[r²SCAN] O grain-boundary diffusion in fcc Ag along the Σ5 (310)[001] symmetric tilt boundary (remark: this method missed its lab check): energy of the substitutional O above the most stable state of O there = 0.43 eV, energy of the interstitial O above the most stable state of O there = 0.00 eV